[r²SCAN] monoclinic BeCuGaS3 (Cm): CBM effective mass = 0.27 m_e
[r²SCAN+rVV10] ZnTlInSnP4 (I-4): CBM effective mass = 0.06 m_e
[DFT-LDA] tetragonal Sn2SiGeO8 (I-4m2): CBM effective mass = 0.23 m_e
[GGA-PBEsol] tetragonal BaGaAlTe4 (P4/nbm): CBM effective mass = 0.24 m_e